DFT results

rock-salt RaSe [Fm-3m] / r2SCAN+rVV10 / magnetic moment per atom: 0.0 Bohr magnetons per atom
LaNi4Sn2 [P4_2/mnm, tetragonal] / r2SCAN meta-GGA / magnetic moment per atom: 0.0 Bohr magnetons per atom
SrEuBr2F2 [P4mm, tetragonal] / r2SCAN+rVV10 (remark: the magnetic order is undecided) / magnetic moment per atom: 1.2 Bohr magnetons per atom
Ca3Ga2N4 [C2/c, monoclinic] / r2SCAN meta-GGA / magnetic moment per atom: 0.0 Bohr magnetons per atom